When an ordered alloy formed by replacing 1 out of every 16 Ge atoms with In in germanium (#227) (Ge15In (F-43m), uncharged cell) is calculated with r2SCAN (remark: good to about 1 Å³), the ΔV per In atom vs. the undoped host is 11.9 Å^3.